Simulation summary

isolated Mn⁰–Se⁰ atom pair, lowest electronic state found, spin-unrestricted by scalar-relativistic Hartree-Fock (remark: unlike r2SCAN's) => number of excess majority-spin electrons at a distance of 0.25 Å 3, number of excess majority-spin electrons at a distance of 1 Å 5
gaseous nHexNH2, name: hexylamine by r²SCAN-D4//ωB97X-D3(BJ) => adiabatic ionization energy (AIE) 8.08 eV
fragmentation of adsorbed SiH3CH2CHCH2 into CH2CHCH2 and SiH3 adspecies on Si-terminated NiSi2(111) by harmonic transition-state theory on r²SCAN+rVV10//rev-vdW-DF2 (remark: the same calculation in rev-vdW-DF2 missed its lab check on barriers) => lg(k_fwd/s⁻¹) at 200 °C 1.1, lg(k_fwd/s⁻¹) at 300 °C 3.2, lg(k_fwd/s⁻¹) at 400 °C 4.7, log10 of the reverse reaction rate per site in s⁻¹ at unit coverages and 300 °C -1.3, log10 of the fraction of gas-phase collisions with the surface that lead to reaction at 300 °C -4.8
appearance of Cl⁺ from gaseous CuCl(NH2) under electron impact (co-products: Cu(NH2) + 2 e⁻) by r²SCAN-D4//ωB97X-D3(BJ) (remark: not checked against measurements; the double hybrid and the other functionals disagree) => thermodynamic energy threshold E_thr at 0 K 17.03 eV
interstitial H at the metastable form of the coincidence interface of C54 TiSi2(001) with N-terminated TiN(111), most stable interstitial site, one solute atom per 1.38 nm², matched at 7:19 surface cells, rotated by 4.2°, TiN strained by -3.1% and -3.6%, with a the shortest axis and c the longest by r²SCAN (remark: not checked against measurements; an idealized interface, with no sites tried inside the TiN; the clean interface may be only metastable) => segregation energy relative to an interstitial site in bulk TiSi2 (negative = favourable) -0.71 eV
w-AlN:B with B at 4.17% of cation sites, (0001) film at -2% biaxial strain, one quasi-random Al46B2N48 cell, single domain by r²SCAN+rVV10 (remark: not checked against measurements) => elastic stiffness constant C11 457 GPa, elastic stiffness constant C12 174 GPa, elastic stiffness constant C13 113 GPa, elastic stiffness constant C33 450 GPa, elastic stiffness constant C44 117 GPa
amorphous In-Zn oxide (In:Zn = 1:5), Zn atom (neighbours O at 1.95, 1.98, 2.01 and 2.26 Å; nearest metal Zn at 2.83 Å; 2.08 Å from the defect) at an O vacancy (charge +1; the missing O was bonded to 2 In and 2 Zn; nearest metals In at 2.0 Å, Zn at 2.1 Å, In at 2.5 Å, Zn at 2.6 Å and Zn at 3.4 Å) by HSE06 on r²SCAN geometries (remark: a learned potential made the glass; it may ionize in a larger cell; this form is never the stable one in HSE06) => atomic s spin population ρs in the PAW sphere 0.004 electrons, p contribution to the atom's net spin in its projector augmented-wave (PAW) sphere 0.003 electrons, d spin density integrated over the atom's PAW sphere 0.003 electrons
zinc-blende SiGe, interstitial B atom, an ordered alloy, charge 0, spin 1/2, about Cs symmetry, nucleus: Si with 4 Ge at 2.37 to 2.40 Å, 5.5 Å from the atom with the most spin, mean of 2 alike by DD-PBE0 on HSE06 geometries (remark: this charge is never the stable one) => spin density integrated over the atom's Voronoi cell 0.014 electrons